Computed values

Within DFT-PBEsol, Co1 Ni1 Pt2 Si2 (space group R3m, no. 160) is found to have a formation enthalpy of -0.19 eV per atom.
low quartz (SiO2) was studied in DFT-PBEsol, where its formation enthalpy equals -2.88 eV per atom. Experimentally, it has a formation enthalpy of -910.94 kJ/mol (alpha, 298 K).
Within PET-OMat-S (machine-learned potential), L10 PdFe is found to have a formation enthalpy of -0.06 eV per atom.
C1 N3 Nb4 (space group Pmm2, no. 25) was studied in PET-MAD-S 1.6 (machine-learned potential), where its formation enthalpy equals -1.18 eV per atom.